Simulation summary

According to SCAN, the neutral Mg vacancy (VMg) (site 2 of 2) in MgCrO4 (magnesium chromate) (C2/m) (24-atom simulation cell) has a net μ_spin per cell of 2 μ_B and a maximum atom-resolved spin moment of 0.645 μ_B. At the hybrid DFT (HSE06) level, I substituting for Te (3-fold site) in BiTeO4 (P1) (1 in 8) (remark: doubtful) shows a net μ_spin per cell of 0.000 μ_B and a maximum atom-resolved spin moment of 0.000 μ_B. According to HISS, neutral O at an interstitial site (O_i) in hafnium chromium aluminum carbide Hf3CrAl2C2 (P3m1) (32-atom simulation cell) has a net μ_spin per cell of 9.248 μ_B and a maximum atom-resolved spin moment of 2.655 μ_B. According to DFT (LDA), a Sb atom occupying a Mg lattice site (SbMg) in calcium titanate-type magnesium aluminate (1 out of 10) has a net μ_spin per cell of 1 μ_B and a maximum atom-resolved spin moment of 0.343 μ_B.